compound, symmetry, theory, remark, result
CaIrF5, C2/c, HSE, -, "theoretical minimum direct energy gap 3.14 eV; theoretical band gap including spin-orbit coupling 3.05 eV; theoretical direct gap E_g,dir with spin-orbit coupling included 3.05 eV"
PbInClF2, P21/m, HSE, -, "theoretical minimum direct energy gap 3.44 eV; theoretical band gap including spin-orbit coupling 2.92 eV; theoretical direct gap E_g,dir with spin-orbit coupling included 3.15 eV"
cubic sodium tetraselenophosphate, -, HSE, -, theoretical minimum direct energy gap 2.09 eV; theoretical band gap including spin-orbit coupling 2.03 eV
KAu3Te2, P-3m1, HSE, -, "theoretical minimum direct energy gap 1.96 eV; theoretical band gap including spin-orbit coupling 0.92 eV; theoretical direct gap E_g,dir with spin-orbit coupling included 1.71 eV"
Ba₂Fe₆O₁₁, "Pnnm, no. 58", HSE, -, theoretical minimum direct energy gap 3.19 eV
CsAm(SO₄)₂, "P3̄, no. 147", HSE, -, theoretical minimum direct energy gap 3.51 eV
NbN, I41md, r²SCAN, -, theoretical minimum direct energy gap 0.86 eV
PrSm₃S₆, "P2₁/m, no. 11", HSE, 4f levels left out, theoretical minimum direct energy gap 1.78 eV
CaMgSiO₄ (calcium magnesium orthosilicate), "Pnma, no. 62", HSE, -, theoretical minimum direct energy gap 6.66 eV; theoretical band gap including spin-orbit coupling 6.66 eV
BaCl₂·H₂O, "Pnma, no. 62", HSE, -, theoretical minimum direct energy gap 6.61 eV; theoretical band gap including spin-orbit coupling 6.58 eV
AgVAsO₆, "C2/c, no. 15", r²SCAN, -, theoretical minimum direct energy gap 0.54 eV
Cs₃InBi₂, "Ibam, no. 72", HSE, -, "theoretical minimum direct energy gap 0.75 eV; theoretical band gap including spin-orbit coupling 0.31 eV; theoretical direct gap E_g,dir with spin-orbit coupling included 0.36 eV"
BaMoON₂, "C222₁, no. 20", HSE, -, theoretical minimum direct energy gap 1.86 eV; theoretical band gap including spin-orbit coupling 1.85 eV
Rb₂Y₂SnO₆, "C2/m, no. 12", HSE, -, "theoretical minimum direct energy gap 4.92 eV; theoretical band gap including spin-orbit coupling 4.73 eV; theoretical direct gap E_g,dir with spin-orbit coupling included 4.92 eV"
CsNaSn₂Br₆, "R3, no. 146", HSE, -, "theoretical minimum direct energy gap 2.42 eV; theoretical band gap including spin-orbit coupling 2.08 eV; theoretical direct gap E_g,dir with spin-orbit coupling included 2.18 eV"
Cs₂LiTlBr₆, "Fm3̄m, no. 225", HSE, -, "theoretical minimum direct energy gap 1.61 eV; theoretical band gap including spin-orbit coupling 1.50 eV; theoretical direct gap E_g,dir with spin-orbit coupling included 1.50 eV"
CsSnSe₃, "P1̄, no. 2", GW (G0W0@r2SCAN), -, "theoretical minimum direct energy gap 2.52 eV; quasiparticle weight at the valence band maximum 0.75; quasiparticle renormalization factor Z at the CBM 0.78; theoretical band gap including spin-orbit coupling 2.23 eV; theoretical direct gap E_g,dir with spin-orbit coupling included 2.49 eV"
RbMnScTe₃, "Cmcm, no. 63", HSE, -, theoretical minimum direct energy gap 1.89 eV; theoretical band gap including spin-orbit coupling 1.72 eV
Ca11Si4O18S, I4/mmm, HSE, -, theoretical minimum direct energy gap 5.03 eV; theoretical band gap including spin-orbit coupling 5.03 eV
Cs₅Am₂S₄ICl₈, "Immm, no. 71", HSE, -, theoretical minimum direct energy gap 0.89 eV
CaCdPH, "P6₃mc, no. 186", HSE, -, theoretical minimum direct energy gap 2.32 eV; theoretical band gap including spin-orbit coupling 1.87 eV
NbB₅O₁₀, "P2₁/c, no. 14", HSE, -, theoretical minimum direct energy gap 5.20 eV; theoretical band gap including spin-orbit coupling 5.20 eV
BaLa₂ZnS₅, "I4/mcm, no. 140", HSE, -, theoretical minimum direct energy gap 2.33 eV; theoretical band gap including spin-orbit coupling 2.32 eV
Ca₆VN₅, "P6₃/mcm, no. 193", HSE, -, theoretical minimum direct energy gap 2.06 eV; theoretical band gap including spin-orbit coupling 2.06 eV
Ba2LaAlTe5, Cmc21, r2SCAN+rVV10, -, theoretical minimum direct energy gap 1.33 eV; theoretical band gap including spin-orbit coupling 1.13 eV
TlIrO₃, "R3̄, no. 148", HSE, -, theoretical minimum direct energy gap 0.75 eV
Rb2BiHBr6, Cm, HSE, -, "theoretical minimum direct energy gap 4.06 eV; theoretical band gap including spin-orbit coupling 3.07 eV; theoretical direct gap E_g,dir with spin-orbit coupling included 3.41 eV"
FrGdSe₄, "P4/nbm, no. 125", r2SCAN+rVV10, -, theoretical minimum direct energy gap 1.37 eV; theoretical band gap including spin-orbit coupling 0.85 eV
ScSbO₄, "Cmmm, no. 65", HSE, -, "theoretical minimum direct energy gap 3.46 eV; theoretical band gap including spin-orbit coupling 3.46 eV; theoretical direct gap E_g,dir with spin-orbit coupling included 3.46 eV"
Ca₂Mn(BO₃)₂, "P1̄, no. 2", r2SCAN+U, -, theoretical minimum direct energy gap 3.74 eV
PdIr₂F₉, "P321, no. 150", HSE, -, theoretical minimum direct energy gap 0.54 eV
HgTc₂O₈, "P3̄m1, no. 164", r2SCAN+rVV10, -, theoretical minimum direct energy gap 3.56 eV; theoretical band gap including spin-orbit coupling 3.27 eV